Calculated properties

Cu2Al (space group Cmcm, orthorhombic) by hybrid DFT (HSE06) → volume 12.7 Å³/atom